Computed values

According to r2SCAN+rVV10, CsLiBr2 (space group P4/nmm) has a mean phonon frequency (Cs) of 55 cm-1, a mean phonon frequency (Li) of 260 cm-1 and a mean phonon frequency (Br) of 81 cm-1.